Simulation summary

[r2SCAN+rVV10] (2 1 1)-oriented N2O surface (Pnma): surface energy = 0.10 J/m²
[r2SCAN] W5N6 (P63/mcm), (10-13) surface: surface energy = 2.13 J/m²
[r2SCAN] (1 0 4)-oriented Au3Zr5 surface (P4/mmm): surface energy = 1.54 J/m²
[r2SCAN] (0 0 1)-oriented Al9Pt3Na2 surface (Cmcm): surface energy = 1.12 J/m²
[r2SCAN] (3 2 1)-oriented Mo3Sb7 surface (Im-3m): surface energy = 1.05 J/m²
[r2SCAN] (1 3 0)-oriented Ta4SiC2 surface (Cmcm): surface energy = 1.91 J/m²
[r2SCAN] AgSnON (Pmc21), (011) surface (remark: may be polar): surface energy = 0.72 J/m²
[r2SCAN+U] FeVMoO7 (P-1), (010) surface: surface energy = 0.22 J/m²